r²SCAN-D4//ωB97X-D3(BJ) gives the gas-phase abstraction Rh(Me-amd)(CO)2 + Cl → Rh(CH3NC(CH2)NCH3)(CO)2 + HCl (Me-amd: N,N'-dimethylacetamidinate) (remark: the same calculation in ωB97M-V missed its lab check on transition metals' reaction enthalpies) an enthalpy change of the reaction at 298 K of -50.4 kJ/mol.